Simulation summary

[DFT (PBEsol)] ZnHfN2 (space group I41/amd): onset energy of strong light absorption (abs. coeff. 10/μm) = 2.838 eV, reflectivity R(λ = 589 nm) = 31.38 %, refractive index n (λ = 589 nm) = 3.544, k (589 nm) = 0.108, refractive index n (λ = 193 nm) = 2.052, k (193 nm) = 1.340
[DFT (PBEsol)] NiWO4 (space group P2/c), +1% biaxial strain in the (010) plane: onset energy of strong light absorption (abs. coeff. 10/μm) = 2.292 eV, reflectivity R(λ = 589 nm) = 29.09 %, refractive index n (λ = 589 nm) = 3.308, k (589 nm) = 0.321, refractive index n (λ = 193 nm) = 1.756, k (193 nm) = 1.154
[hybrid DFT (HSE06)] BTe (space group Fmm2): onset energy of strong light absorption (abs. coeff. 10/μm) = 3.550 eV, reflectivity R(λ = 589 nm) = 25.27 %, refractive index n (λ = 589 nm) = 3.022, k (589 nm) = 0.000, refractive index n (λ = 193 nm) = 2.311, k (193 nm) = 2.513
[DFT (PBEsol)] orthorhombic ZnSiN₂ (space group Pna2₁, #33), sheared by +1.8% between the [100] and [010] axes: onset energy of strong light absorption (abs. coeff. 10/μm) = 4.790 eV, reflectivity R(λ = 589 nm) = 16.47 %, refractive index n (λ = 589 nm) = 2.366, k (589 nm) = 0.000, refractive index n (λ = 193 nm) = 2.885, k (193 nm) = 1.298 [expt.: ZnSiN2 (Pna21): refractive index = 2.179 (film, at 676.4 nm, in the basal plane, TE min guided mode, assumed to be n_x)]
[DFT (r2SCAN)] In₅As₃S₃ (space group Pmm2, #25): onset energy of strong light absorption (abs. coeff. 10/μm) = 2.313 eV, reflectivity R(λ = 589 nm) = 28.12 %, refractive index n (λ = 589 nm) = 3.220, k (589 nm) = 0.335, refractive index n (λ = 193 nm) = 1.656, k (193 nm) = 2.087
[GW (G0W0@HSE06)] Pb₃CdS₄ (space group P4̄3m, #215): onset energy of strong light absorption (abs. coeff. 10/μm) = 2.820 eV, reflectivity R(λ = 589 nm) = 21.93 %, refractive index n (λ = 589 nm) = 2.762, k (589 nm) = 0.000, refractive index n (λ = 193 nm) = 1.448, k (193 nm) = 2.227
[B3PW91] CaH₂ (space group P4₂/mnm, #136): onset energy of strong light absorption (abs. coeff. 10/μm) = 5.425 eV, reflectivity R(λ = 589 nm) = 7.179 %, refractive index n (λ = 589 nm) = 1.732, k (589 nm) = 0.000, refractive index n (λ = 193 nm) = 1.761, k (193 nm) = 1.174
[B1WC] In₃Ga₄AlP₈ (space group Pm, #6): onset energy of strong light absorption (abs. coeff. 10/μm) = 3.200 eV, reflectivity R(λ = 589 nm) = 27.69 %, refractive index n (λ = 589 nm) = 3.221, k (589 nm) = 0.040, refractive index n (λ = 193 nm) = 1.996, k (193 nm) = 2.968